LuPo (space group Fm-3m) by r2SCAN (remark: without LO-TO splitting) → highest phonon wavenumber at q = 0 (without LO–TO splitting) 122 cm⁻¹
CaLaPd2Si4 (space group Amm2) by r2SCAN → N(E) within ~0.2 eV of EF 0.391 states/eV per atom, isotropic shear modulus μ (Hill approximation) 45.64 GPa, VRH Young's modulus 119.1 GPa, VRH Poisson's ratio 0.305, vL (polycrystal) 5.464 km s⁻¹, polycrystalline shear wave velocity 2.893 km s⁻¹
Sc4PdPt2Ga (space group R-3m), +1.5% uniaxial deformation along [0001] by HISS → calculated band gap Eg 0.0 eV
HfNbSnS6 (space group P-31c) by r2SCAN+D3(BJ) → length of lattice vector a 6.293 Å, c-axis length 11.56 Å, ρ 4.881 g/cm^3, mean NN distance 2.498 Å